First-principles data

compound & symmetry & functional & remark & result \\
\hline
Hf4GaAl & P4/mcc & r²SCAN & - & λ$_{dip}$ (reflectance) 580 nm; dip reflectance 42 % \\
CaLaPt$_2$ & Amm2 & r²SCAN & - & EFG V$_{zz}$ (Ca) -0.35 ×10²¹ V/m²; asymmetry parameter of the electric field gradient at Ca 0.20; size of the Ca NMR quadrupolar coupling C$_Q$ 0.345 MHz; highest ν$_{NQR}$(Ca) 0.074 MHz; EFG V$_{zz}$ (La) 1.70 ×10²¹ V/m²; asymmetry parameter of the electric field gradient at La 0.56 \\
Ag$_3$Al$_4$MgSr$_2$ & P-4m2 & r²SCAN & - & Sr 4d projected DOS at the Fermi level (states/eV per Sr atom) 0.60; Ag 4d projected DOS at the Fermi level (states/eV per Ag atom) 0.068; Al 3p projected DOS at the Fermi level (states/eV per Al atom) 0.75 \\
Ag$_7$Zn & Fm-3m & r²SCAN & metallic, and in good metals electrons carry most of the heat & K/G 3.84; longitudinal speed of sound 3.73 km s⁻¹; transverse wave speed c$_T$ 1.64 km s⁻¹; v$_m$ 1.85 km s⁻¹; Debye temperature (Θ$_D$) 215 K; κ$_{min}$ 0.59 W/(m·K) \\
Ca$_2$Cu$_3$Ga$_4$In & P-4m2 & r²SCAN & - & NN Cu–Ga separation 2.38 angstrom; NN In–Ga separation 2.66 angstrom; NN Ca–Ga separation 3.17 angstrom \\
C14H16B2FeO4 & C2/m & r2SCAN + spin-orbit coupling & - & SOC-induced valence-band spin splitting 0.00 meV; spin-splitting coefficient α$_{VB}$ 0.00 eV Å; magnitude of the conduction-band spin splitting 0.00 meV; k-linear conduction-band spin-splitting coefficient 0.00 eV Å \\
AsSc$_3$Se$_2$ & Immm & r²SCAN & - & B$_0$ 87 GPa \\
FeI$_6$Np & P-31m & r2SCAN+U+rVV10 shifted to the HSE06 gap & - & calculated absorption edge offset above E$_g$ 0.14 eV; direct absorption edge (α = 10 μm⁻¹) 2.73 eV; coefficient of direct absorption for 589 nm light 3.5 per μm; ideal solar cell efficiency η (thickness L = 0.5 μm, direct absorption) 21.8 % \\
AgPtZn$_2$ & Fm-3m & r²SCAN & metallic, and in good metals electrons carry most of the heat & K/G 4.62; longitudinal speed of sound 3.98 km s⁻¹; transverse wave speed c$_T$ 1.63 km s⁻¹; v$_m$ 1.85 km s⁻¹; Debye temperature (Θ$_D$) 224 K; κ$_{min}$ 0.67 W/(m·K) \\
kagome potassium vanadium antimonide & - & r2SCAN+rVV10 & - & volume per atom 25.8 Å^3/atom \\
MoO$_{24}$P$_6$V$_3$ & P1 & r2SCAN+U & - & net magnetization 0.09 μ_B/atom \\
As$_2$Bi$_2$Pd$_7$Zn & C2/m & r²SCAN & - & Fermi-level DOS including spin-orbit effects 0.42 per eV per atom \\
Ag$_2$Au$_2$Zn$_7$ & C2/m & r²SCAN & - & elastic stiffness C11 155 GPa; elastic stiffness C12 103 GPa; elastic stiffness C13 85.4 GPa; elastic stiffness C22 123 GPa; elastic stiffness C23 112 GPa; elastic stiffness C33 147 GPa \\
As$_4$HfPd$_4$Ti$_2$ & Pm & r²SCAN & - & ħω_p 1.05 eV; rms electron group velocity at E$_F$ 2.14 ×10⁵ m/s; bulk resistivity × electron mean free path 103 ×10⁻¹⁶ Ω m²; smallest principal plasma frequency 0.85 eV; Drude plasma energy (maximum over directions) 1.24 eV; resistivity × MFP along the best axis 80.9 ×10⁻¹⁶ Ω m² \\
Cs2Tb6N2Te7 & C2/m & HSE & 4f levels left out & calculated smallest direct band-gap energy E$_g$,dir 1.50 eV; calculated electronic band gap E$_g$ with SOC included 1.23 eV; calculated spin-orbit-corrected direct band-gap energy 1.36 eV \\
Sr2InUO6 & P21/c & r2SCAN+U shifted to the HSE06 gap & - & static index of refraction (electronic only) 1.95; electronic dielectric constant 3.82; refractive index at 589 nm 1.99; zero-frequency electronic birefringence Δn(0) 0.014; birefringence Δn at 589 nm 0.014; Abbe number 39 \\